DFT results

Within optB88-vdW, tantalum monophosphide (Fm-3m) is found to have a cell volume per atom of 16 Å^3/atom.